First-principles data

IrCo8 (001) surface in I4/mmm, no. 139, 3.5 Å film
functional: PBEsol
E_surf: 2.89 J/m²